DFT results

Crystal & Case & Theory & Remark & Change in total energy upon N replacement at the stoichiometric interface, relative to N$_2$ and O$_2$ at 0 K, uncorrected [eV per N replaced] \\
\hline
a shorted capacitor of wurtzite AlN (0001) between Pt(111) electrodes & 8 cation planes thick, fcc Pt strained to fit the film, abrupt single-domain model, with 1 N removed and 1 O added for each outermost cation at its top interface, polarized away from the top interface & PBEsol with a finer k-mesh on r2SCAN+rVV10 geometries & not checked against measurements; an electrode reconstructed; an electrode reconstructed in the reference capacitor; includes any change in the interface's reconstruction & -2.99 \\